Simulation summary

Task: estimate the DFT (LDA) result for Sc6Co3RuNi2 in I4mm.
Answer: magnetic moment 0.01 μB/atom

Task: estimate the DFT (PBEsol) result for Fe7Pt in Im-3m.
Answer: density of states within about 0.2 eV of the Fermi level 0.660 states/eV per atom, spin polarisation near the Fermi level -14.17 %, shear modulus (Hill average) 93.58 GPa, Young's modulus (Hill average) 243.2 GPa, elastic constant C11 276.1 GPa and elastic constant C12 165.2 GPa